DFT results

We ran r2SCAN+rVV10 on a-S63Ge16Se16As5 (remark: a learned potential made the glass) and found that its density is 2.841 g/cm³, its Young's modulus is 12.0 GPa, its mean coordination is 2.37, its mean bond length is 2.223 Å and its formation energy is -0.109 eV/atom.

We ran r2SCAN+rVV10 on a-B22C40N25Si13 (3.021 g/cm3) (remark: a learned potential made the glass) and found that its Young's modulus is 391 GPa, its mean coordination is 3.54, its mean bond length is 1.591 Å, its formation energy is -0.142 eV/atom and its pressure is 11 GPa.